First-principles data

monoclinic Pt3GeSe4Te4 (space group #8) | rVV10 | average distance from Pt to its 6 nearest neighbors 2.669 Å | average distance from Ge to its 6 nearest neighbors 2.768 Å